monoclinic HfO2 (P21/c), Si on Hf's site next to Si on Hf's site, net spin 0 μB at charge 0 and 1 μB at charge -1 / r2SCAN + one-dimensional multiphonon theory with HSE06 coupling (remark: one charge is never the lowest (negative U); one vibration describes it poorly; from an extrapolated curve; such values missed their lab check badly, and real capture can be far faster) / direct MPE electron capture cross section at 300 K (initial charge 0): 2.4e-24 cm²
wurtzite aluminum nitride (#186), K_Al, M_tot = 0 μ_B at q = +2, M_tot = 1 μ_B at q = +1 / DD-r2SCAN (remark: the spin is unsure; may be a broken-symmetry spin state; such values missed their lab check) / PL FWHM (0 K, electron capture, initial charge +2): 0.56 eV
alpha-germanium selenide (#62), Pt_Ge, using elemental reference phases for the atomic chemical potentials / r2SCAN+rVV10 with HSE06 band edges (remark: not checked against measurements) / midgap formation energy: 0.83 eV / favored charge state for the Fermi level at the gap center: 0.00 e
(0001) face of bare rhenium, ordered monolayer of the carboxylic acid C19H38O2 (R-COOH → RCOO* + ½ H2, R = octadecyl) / BEEF-vdW on rev-vdW-DF2 geometries (remark: this kind of calculation missed its lab check) / most stable coverage by energy per molecule (among 3.81, 4.36 and 5.08): 3.81 molecules/nm²
hydroxylated α-Al2O3(0001), with 15.3 bridging OH per nm², band of the wag of CH2 bonded to two C (one mode per cell) at the reacting site after the step O-H* + Si(nPr)Cl3 → O-Si(nPr)Cl2* + HCl, 1.4 nm² cell / r2SCAN+rVV10 (remark: such values missed their lab check in r2SCAN+rVV10; the product may have lower forms) / harmonic wavenumber: 1369 cm^-1
reaction of the F⁻ anion with AlCl₂(H₂O)–NHAl(OH)₂(H₂O) (model compound for AlN) that cleaves the Al–N linkage in water, 3 extra explicit H2O, [etchant] = 1 M, incoming ligand coordinates to the metal first / B3LYP-D4/C-PCM (remark: this method missed its lab check; the metal has fewer neighbors than in many solids, so may react far more easily than its film; the metal may hold too few waters; ωB97M-V's barriers on metals are below measured ones; forms with a further bridge, which can be much lower, were left out) / G(top) − G(bottom) at 25 °C for the two points that set the ωB97M-V barrier: 44.6 kJ mol⁻¹
amorphous In-Zn-O with In:Zn = 1:3, O atom (neighbours Zn at 1.99 Å (which has 5 O), Zn at 2.01 Å (4 O), Zn at 2.07 Å (4 O), In at 2.09 Å (6 O); 2.42 Å from the defect) at interstitial H (charge -1; as H on metal; nearest metals Zn at 1.6 Å, In at 1.9 Å, Zn at 2.7 Å, Zn at 3.0 Å and Zn at 3.1 Å) / r²SCAN (remark: not checked against measurements; a learned potential made the glass; usually not the lowest form at this charge; without the cell's charged background, about 0.2 eV higher per unit of positive charge; with the core hole its sign may differ) / initial-state chemical shift of the O 1s binding energy from its mean in the defect-free film: -0.76 eV / change in the atom's initial-state O 1s binding energy on introducing the defect: -0.87 eV
Sb atom on the Si dangling-bond site, back-bonded to two Si and one O, near the HfO₂/Si(001) interface, 0.6 Å from the bottom HfO₂/Si(001) interface (interface 2), on the Si side / r²SCAN (remark: one site in one model; one charge is only metastable; the same calculation in HSE06 missed its lab check) / (0/-1) charge transition level above the Si VBM: 0.88 eV / (0/-2) charge transition level above the Si VBM: 0.85 eV / (-1/-2) charge transition level above the Si VBM: 0.83 eV
α-cristobalite SiO₂(101) with a single-silanol density of 4.9 nm⁻², reaction Si-O-H* + SiH(NMe2)3 → Si-O-SiH(NMe2)2* + HNMe2 (next cycle's ligand exchange; following O-H* + SiCl4 → O-SiCl3* + HCl and then O-SiCl3* + H2O → O-SiCl2(OH)* + HCl and then O-SiCl2(OH)* + H2O → O-SiCl(OH)2* + HCl and then O-SiCl(OH)2* + H2O → O-Si(OH)3* + HCl; the grafted Si is bonded to one O of the surface), simulation cell of area 1.63 nm² / r2SCAN+rVV10 / d(Si–O) of the new bond in the product: 1.66 Å
diamond-cubic germanium (#227), v_Ge–C_Ge center, most stable geometry for each charge state / r²SCAN (remark: the spin is unsure) / trap level Et − Ev (−1/−2): 0.30 eV / pressure coefficient of ε(-1/-2) − EV: -2 meV/GPa / ∂(E_CBM − ε(-1/-2))/∂P: 49 meV/GPa
reaction Rh(hfac)* + O* → Rh* + CF₃C(O)₂CHC(CF₃)O* on Rh(100), hfac: hexafluoroacetylacetonate / r2SCAN+rVV10//rev-vdW-DF2 (remark: this method puts whole depositions too far uphill; a bond is so stretched that an adsorbate may be little more than its pieces) / reaction energy E_rxn, non-interacting separate adsorbates: 0.69 eV
substitutional hafnium (Hf_Ga) near the interface in an amorphous HfO₂-on-InGa₃Zn₂O₈ stack, both layers amorphous, 6.2 Å into the amorphous InGa3Zn2O8 from interface 1, at a site bonded to 5 O, Fermi level at the VBM of amorphous InGa3Zn2O8, against hcp Hf and α-Ga / HSE06 (remark: one site in one model; a hybrid's energy for a metal is a doubtful reference; not checked against measurements) / ΔHf (q = +1): -7.11 eV